With r²SCAN+rVV10, we obtain for a Ti₅In₂Bi(100) slab (space group I4/mmm) (10.4 Å film) an E_vac − EF of 4.14 eV. Calculations on a Li₄CuNBr₂(100) slab (space group Immm) (5.5 Å film) with r²SCAN yield an E_vac − EF of 3.52 eV. With SOGGA, we obtain for a (110) thin film of NiAlP (about 12 Å thick (on the ordered crystal's own axes)) an E_vac − EF of 4.42 eV. Calculations on a Ni₃AgAl₄(110) slab (space group P4/mmm) (4.1 Å film) with GGA-PBEsol yield an E_vac − EF of 4.73 eV. Calculations on a (11-20) thin film of SrCu (about 8 Å thick, with Li for the outermost Cu) with r²SCAN yield an E_vac − EF of 2.94 eV. Calculations on a Rh₄InSn₆(100) slab (space group I-42m) (10.3 Å film) with HSE yield an E_vac − EF of 4.44 eV. Calculations on an YNiAl₃(001) slab (space group Pnma) (10.6 Å film) with r²SCAN yield an E_vac − EF of 2.91 eV. With GGA-PBEsol, we obtain for a MgPtGa₃(100) slab (space group I4mm) (7.6 Å film) an E_vac − EF of 3.84 eV. Calculations on an Y₂RhSn(100) slab (space group P2₁/m) (17.4 Å film) with HSE yield an E_vac − EF of 3.82 eV. Calculations on a (11-20) thin film of MnCuGa (about 8 Å thick, with Ag for the outermost Cu) with HSE (remark: doubtful) yield an E_vac − EF of 4.54 eV. With HSE, we obtain for a (101) film of Ru2PtAl3 (about 11 Å thick ({310} on the underlying cubic axes)) (remark: doubtful) an E_vac − EF of 3.88 eV. Calculations on a (001) film of NiCu3 (about 13 Å thick ({10-10} on the underlying hexagonal axes), with In for the outermost Cu) with HSEsol yield an E_vac − EF of 4.30 eV. With r²SCAN+SOC, we obtain for the (110) surface of WIr2Al (space group P4/mmm) (8.0 Å film) an E_vac − EF of 4.89 eV. With HSE, we obtain for a (110) thin film of AgCu₃ (about 8 Å thick ({100} on the underlying cubic axes), with Pt for the outermost Ag) an E_vac − EF of 4.69 eV. Calculations on a V₃SiC(001) slab (space group Pnma) (16.7 Å film) with r²SCAN yield an E_vac − EF of 4.27 eV. With BEEF-vdW, we obtain for a HfNbSn(001) slab (space group I4/mmm) (22.7 Å film) an E_vac − EF of 3.94 eV.